DFT results

* hydroxylated α-cristobalite SiO$_2$(101) with 4.9 single silanols per nm², reaction O-H* + O-Hf(NEtMe)3* → (O)2Hf(NEtMe)2* + HNEtMe (later ligand exchange; following O-H* + Hf(NEtMe)4 → O-Hf(NEtMe)3* + HNEtMe; the grafted Hf is bonded to one O and one OH of the surface), in-plane supercell area 1.63 nm²: rev-vdW-DF2//r2SCAN+rVV10 (remark: r2SCAN+rVV10 missed its lab check on barriers) energy barrier measured from an intermediate 0.05 eV, barrier for the back reaction of the adsorbed products 0.30 eV, energetic span of the reaction path, desorption included (largest rise from any state to a later one) 0.21 eV